Calculated properties

KCaCO₃F(112̄0) surface in P6̄m2, #187, 12.7 Å thick film by MACE-MPA-0 (machine-learned potential) → surface energy 0.45 J/m²
TiNbRu₂(110) surface in P4/mmm, #123, 4.3 Å thick film by PBEsol → surface energy 2.42 J/m²
wurtzite AlAs(112̄0) surface in P6₃mc, #186, 12.1 Å thick film by PBEsol → surface energy 0.74 J/m²
LiI(001) surface in Fm3̄m, #225, 8.9 Å thick film by MACE-MPA-0 (machine-learned potential) → surface energy 0.10 J/m²
HfSnO₄(100) surface in Cmmm, #65, 6.8 Å thick film by CHGNet 0.3.0 (machine-learned potential) → surface energy 0.74 J/m²
ordered Ba₀.₂Sr₀.₈(101̄1) surface in R3̄m, #166, 10.9 Å thick film by r²SCAN → surface energy 0.41 J/m²
SnPbS₂(110) surface in P4/mmm, #123, 5.8 Å thick film by PET-OMat-S (machine-learned potential) → surface energy 0.04 J/m²
ordered W₀.₅Mo₀.₅Si₂(100) surface in C2/m, #12, 3.9 Å thick film by SevenNet-0 (machine-learned potential) → surface energy 1.55 J/m²
LiNiO₆I(112̄0) surface in P312, #149, 9.9 Å thick film by PBE → surface energy 1.22 J/m²
ordered TaAs₀.₅P₀.₅(010) surface in Imm2, #44, 8.5 Å thick film by PET-OMAD-S (machine-learned potential) → surface energy 2.70 J/m²
Hf₂CO(101̄0) surface in R3̄m, #166, 5.6 Å thick film by r²SCAN (remark: doubtful: it includes the strain energy of another functional's geometry) → surface energy 2.61 J/m²
zinc-blende GaAs(110) surface, 10.2 Å thick film by MACE-MPA-0+D3(BJ) (machine-learned potential) → surface energy 0.83 J/m² [experiment: surface energy 0.86 J/m² (zinc-blende, (110) face)]